Simulation summary

Crystal & Case & Method & Remark & Surface stress along the cell's 7.13 Å edge (positive if tensile) [N/m] & Surface stress perpendicular to the cell's 7.13 Å edge (positive if tensile) [N/m] & Magnitude of the shear surface stress along the cell's 7.13 Å edge [N/m] \\
\hline
a free-standing (101) film of 5 cation layers cut from tetragonal (P42/nmc) HfO2 & indexed on a 3.6 × 3.6 × 5.2 Å cell, with 5 H2O taken up on each face per 45 Å² cell & r2SCAN+rVV10 & not checked against measurements; it may have no barrier to the lower form; only metastable & -1.62 & -1.43 & 0.85 \\